Calculated properties

Crystal & Case & Theory & Remark & Standard Gibbs energy difference (products − reactants) at 25 °C [kJ/mol] \\
\hline
the aqueous conversion of [Ru(C4H3O6)(OH)(H2O)2] (octahedral, triplet, ligand bound by 1 alcohol O and 2 carboxyl O, protonated at alcohol O) to [Ru(C4H4O6)(OH)2(H2O)] (trigonal bipyramidal, singlet, ligand bound by 1 alcohol O and 1 carboxyl O, protonated at alcohol O and carboxyl O) & balanced by liquid water; ligand, in any protonation state: L-tartrate & r²SCAN-D4/SMD//B3LYP-D4 with no outer waters & not checked against measurements & 29.0 \\
aqueous conversion of [Zr(C6H5O7)(OH)2(H2O)2]⁻ (capped octahedral, singlet, ligand bound by 1 alcohol O and 2 carboxyl O, protonated at carboxyl O) to [Zr(C6H5O7)(OH)2(H2O)]⁻ (octahedral, singlet, ligand bound by 1 alcohol OH and 2 carboxyl O, protonated at coordinated alcohol O) & balanced by liquid water; ligand, in any protonation state: citrate & ωB97M-V/SMD//B3LYP-D4 with no outer waters & not checked against measurements & -2.4 \\
the aqueous conversion of [Fe(NH2OH)2(H2O)4]²⁺ (octahedral, quintet, ligand bound by 1 O on N and 1 amine N, protonated at O on N and amine N) to [Fe(NH2OH)2(H2O)4]²⁺ (octahedral, quintet, ligand bound by 2 O on N, protonated at amine N ×2) & ligand, in any protonation state: hydroxylamine & PBE0-D3(BJ)/SMD//B3LYP-D4 with no outer waters & not checked against measurements & 13.5 \\
aqueous conversion of [Hf(C6H4O2)(OH)(H2O)4]⁺ (pentagonal bipyramidal, singlet, ligand bound by 2 phenolic O) to [Hf(C6H4O2)(OH)(H2O)5]⁺ (dodecahedral, singlet, ligand bound by 2 phenolic O) & balanced by liquid water; ligand, in any protonation state: catecholate & r²SCAN-D4/SMD//B3LYP-D4 with no outer waters & not checked against measurements & 24.3 \\
aqueous conversion of [Ce(C2H5O7P2)(H2O)6] (dodecahedral, doublet, ligand bound by 2 phosphoryl O, protonated at alcohol O and phosphoryl O) to [Ce(C2H5O7P2)(H2O)7] (capped square antiprismatic, doublet, ligand bound by 2 phosphoryl O, protonated at alcohol O and phosphoryl O) & balanced by liquid water; ligand, in any protonation state: 1-hydroxyethane-1,1-diphosphonate & PBE0-D3(BJ)/SMD//B3LYP-D4 with no outer waters & not checked against measurements & 18.7 \\
aqueous conversion of [Co(H3SiO4)(OH)(H2O)4]⁺ (octahedral, singlet, ligand bound by 1 O, protonated at O ×3) to [Co(H3SiO4)(OH)(H2O)3]⁺ (trigonal bipyramidal, quintet, ligand bound by 1 O, protonated at O ×3) & balanced by liquid water; ligand, in any protonation state: silicate & PBE0-D3(BJ)/SMD//B3LYP-D4 with no outer waters & not checked against measurements & -30.5 \\
aqueous conversion of [Y(C6H4O7)(H2O)5]⁻ (dodecahedral, singlet, ligand bound by 1 alcohol O and 2 carboxyl O) to [Y(C6H5O7)(OH)(H2O)4]⁻ (dodecahedral, singlet, ligand bound by 1 alcohol OH and 2 carboxyl O, protonated at coordinated alcohol O) & balanced by liquid water; ligand, in any protonation state: citrate & r²SCAN-D4/SMD//B3LYP-D4 with no outer waters & not checked against measurements & -2.0 \\
the aqueous conversion of [Mn(C2H5O7P2)(OH)(H2O)3]⁻ (octahedral, quintet, ligand bound by 2 phosphoryl O, protonated at alcohol O and phosphoryl O) to [Mn(C2H6O7P2)(OH)2(H2O)2]⁻ (octahedral, quintet, ligand bound by 2 phosphoryl O, protonated at alcohol O and phosphoryl O ×2) & balanced by liquid water; ligand, in any protonation state: 1-hydroxyethane-1,1-diphosphonate & ωB97M-V/SMD//B3LYP-D4 with 12 explicit outer waters and a learned potential's vibrations & not checked against measurements; unsure by about 10 kJ/mol & 22.0 \\
aqueous conversion of [Cd(C2H7NO)2(H2O)2]²⁺ (distorted octahedral, singlet, ligand bound by 2 alcohol OH and 2 amine N, protonated at coordinated alcohol O ×2) to [Cd(C2H7NO)2(H2O)3]²⁺ (octahedral, singlet, ligand bound by 1 alcohol OH and 2 amine N, protonated at alcohol O and coordinated alcohol O) & balanced by liquid water; ligand, in any protonation state: ethanolamine & PBE0-D3(BJ)/SMD//B3LYP-D4 with no outer waters & not checked against measurements & 12.5 \\
the aqueous conversion of [Sr(C4H4O6)(H2O)6] (dodecahedral, singlet, ligand bound by 2 carboxyl O, protonated at alcohol O ×2) to [Sr(C4H4O6)(H2O)7] (capped square antiprismatic, singlet, ligand bound by 2 carboxyl O, protonated at alcohol O ×2) & balanced by liquid water; ligand, in any protonation state: L-tartrate & ωB97M-V/SMD//B3LYP-D4 with no outer waters & not checked against measurements & 11.3 \\
aqueous conversion of [Mg(C2H5O7P2)(H2O)4]⁻ (octahedral, singlet, ligand bound by 2 phosphoryl O, protonated at alcohol O and phosphoryl O) to [Mg(C2H5O7P2)(H2O)3]⁻ (square pyramidal, singlet, ligand bound by 2 phosphoryl O, protonated at alcohol O and phosphoryl O) & balanced by liquid water; ligand, in any protonation state: 1-hydroxyethane-1,1-diphosphonate & LC-ωPBE-D3(BJ)/SMD//B3LYP-D4 with no outer waters & not checked against measurements & 14.6 \\
aqueous conversion of [Hg(NH2OH)(OH)(H2O)2]⁺ (distorted seesaw, singlet, ligand bound by 1 amine N, protonated at O on N) to [Hg(NH2OH)(OH)(H2O)]⁺ (T-shaped, singlet, ligand bound by 1 amine N, protonated at O on N) & balanced by liquid water; ligand, in any protonation state: hydroxylamine & r²SCAN-D4/SMD//B3LYP-D4 with no outer waters & not checked against measurements & -2.5 \\
the aqueous conversion of [Ag(C2O4)(OH)]²⁻ (linear, singlet, ligand bound by 1 carboxyl O) to [Ag(C2O4)(OH)]²⁻ (T-shaped, singlet, ligand bound by 2 carboxyl O) & ligand, in any protonation state: oxalate & PBE0-D3(BJ)/SMD//B3LYP-D4 with no outer waters & not checked against measurements & 8.3 \\
aqueous conversion of [B(H2PO4)2(OH)(H2O)] (tetrahedral, singlet, ligand bound by 2 phosphoryl O, protonated at phosphoryl O ×4) to [B(H2PO4)2(OH)] (trigonal planar, singlet, ligand bound by 2 phosphoryl O, protonated at phosphoryl O ×4) & balanced by liquid water; ligand, in any protonation state: phosphate & PBE0-D3(BJ)/SMD//B3LYP-D4 with no outer waters & not checked against measurements & 7.3 \\
aqueous conversion of [Pb(C4H5O6)(H2O)4]⁺ (roughly square pyramidal, singlet, ligand bound by 1 carboxyl O, protonated at alcohol O ×2 and carboxyl O) to [Pb(C4H5O6)(H2O)2]⁺ (pyramidal, with the ion at the apex, singlet, ligand bound by 1 alcohol OH and 1 carboxyl O, protonated at alcohol O, carboxyl O and coordinated alcohol O) & balanced by liquid water; ligand, in any protonation state: L-tartrate & r²SCAN-D4/SMD//B3LYP-D4 with no outer waters & not checked against measurements & 0.9 \\
aqueous conversion of [AsO2(H3SiO4)2]⁻ (tetrahedral, singlet, ligand bound by 2 O, protonated at O ×6) to [AsO(H3SiO4)2(OH)2]⁻ (trigonal bipyramidal, singlet, ligand bound by 2 O, protonated at O ×6) & balanced by liquid water; ligand, in any protonation state: silicate & PBE0-D3(BJ)/SMD//B3LYP-D4 with no outer waters & not checked against measurements & 28.2 \\
aqueous conversion of [Sc(C2HO4)(H2O)5]²⁺ (distorted pentagonal bipyramidal, singlet, ligand bound by 2 carboxyl O, protonated at carboxyl O) to [Sc(C2HO4)(H2O)6]²⁺ (square antiprismatic, singlet, ligand bound by 2 carboxyl O, protonated at carboxyl O) & balanced by liquid water; ligand, in any protonation state: oxalate & PBE0-D3(BJ)/SMD//B3LYP-D4 with no outer waters & not checked against measurements & 15.5 \\
aqueous conversion of [Ba(C2H7O7P2)(H2O)6]⁺ (dodecahedral, singlet, ligand bound by 2 phosphoryl O, protonated at alcohol O and phosphoryl O ×3) to [Ba(C2H7O7P2)(H2O)7]⁺ (capped square antiprismatic, singlet, ligand bound by 1 alcohol OH and 1 phosphoryl O, protonated at coordinated alcohol O and phosphoryl O ×3) & balanced by liquid water; ligand, in any protonation state: 1-hydroxyethane-1,1-diphosphonate & ωB97M-V/SMD//B3LYP-D4 with no outer waters & not checked against measurements & 23.6 \\
aqueous conversion of [MoOF(OH)3(H2O)]⁻ (distorted octahedral, doublet) to [MoOF(OH)3]⁻ (square pyramidal, doublet) & balanced with H2O(l) & PBE0-D3(BJ)/SMD//B3LYP-D4 with no outer waters & not checked against measurements & -21.0 \\